First-principles data

H3PO4-promoted Si–N hydrolysis of the silicon nitride model cluster Si(NH2)(OH)2-NHSiH3 in water, 3 additional explicit water molecules, 1 M etchant, associative mechanism; ωB97M-V/C-PCM//B3LYP-D4 (remark: this method missed its lab check); ΔGRC relative to isolated reactants (T = 25 °C): -13.1 kJ mol⁻¹; Gibbs free energy change at 25 °C from the separated reactants to transition state 1 (Si-O bond-forming step): 16.6 kJ mol⁻¹; ΔG of the first intermediate (adduct) vs. separated reactants at 25 °C: -7.6 kJ mol⁻¹; Gibbs free energy change from the isolated reactants to the second transition state (hydrogen transfer) at 25 °C: 9.5 kJ mol⁻¹; Gibbs free energy of the second intermediate (adduct) relative to the separated reactants at 25 °C: 5.1 kJ mol⁻¹; free energy of the H-transfer transition state TS3 relative to the isolated reactants at 25 °C: 6.7 kJ mol⁻¹
In–O bond cleavage in In(OH)2(H2O)-OIn(OH)2(H2O) (a cluster model of In2O3) by HF2⁻ in aqueous solution, plus 3 explicit H2O, etchant conc. 1 M, route beginning with attachment of the incoming group to the metal; LC-ωPBE-D3(BJ)/SMD//B3LYP-D4 (remark: this method missed its lab check; includes the metal's uptake of water; the metal may hold too few waters; forms with a further bridge, which can be much lower, were left out); ΔGRC relative to isolated reactants (T = 25 °C): -22.0 kJ mol⁻¹; Gibbs free energy change at 25 °C from the separated reactants to transition state 1 (In-F bond-forming step): -14.7 kJ mol⁻¹; G(first intermediate) − G(separated reactants) at 25 °C (intermediate with the bond intact and a new non-water group on the metal): -55.9 kJ mol⁻¹; ΔG(separated reactants → transition state 2) for forming the In–F bond at 25 °C: -37.7 kJ mol⁻¹; ΔG of the second intermediate vs. separated reactants (bond intact, new ligand other than H2O on the metal, 25 °C): -73.6 kJ mol⁻¹; Gibbs energy ΔG of the In–O bond-breaking transition state TS3 at 25 °C referenced to infinitely separated reactants: -43.9 kJ mol⁻¹
the aqueous cleavage of the Si-N bond of Si(NHSiH3)(OSiH3)(OH)-NHSiH3 (a cluster model of silicon oxynitride) by water (helped by H3PO4), 3 further explicit waters, etchant at 1 mol/L, associative path; r2SCAN-D4/SMD//B3LYP-D4 (remark: this method missed its lab check); ΔGRC relative to isolated reactants (T = 25 °C): 21.4 kJ mol⁻¹; Gibbs free energy change at 25 °C from the separated reactants to transition state 1 (Si-O bond-forming step): 47.9 kJ mol⁻¹; ΔG of the first intermediate (adduct) vs. separated reactants at 25 °C: 30.9 kJ mol⁻¹; Gibbs free energy of the second intermediate (adduct) relative to the separated reactants at 25 °C: 22.2 kJ mol⁻¹; Gibbs energy ΔG of the Si–N bond-breaking transition state TS3 at 25 °C referenced to infinitely separated reactants: 31.1 kJ mol⁻¹; ΔG(separated reactants → product complex) at 25 °C: -36.2 kJ mol⁻¹
Nb-N bond breaking by aqueous HCl etchant on surface-oxidized Nb nitride (surface cluster model NbO(OH)2-NHNbO(OH)2), extra explicit H2O: 3, etchant: 1 mol/L, preassociated, pathway: metal binds incoming ligand first; ωB97M-V/C-PCM//B3LYP-D4 (remark: this method missed its lab check; includes the metal's uptake of water; the metal may hold too few waters; forms with a further bridge, which can be much lower, were left out); ΔGRC relative to isolated reactants (T = 25 °C): -98.2 kJ mol⁻¹; Gibbs free energy change at 25 °C from the separated reactants to transition state 1 (Nb-Cl bond-forming step): -80.2 kJ mol⁻¹; ΔG(separated reactants → intermediate) at 25 °C, with the bond still intact and a new ligand other than water on the metal: -106.1 kJ mol⁻¹; ΔG(separated reactants → product complex) at 25 °C: -139.0 kJ mol⁻¹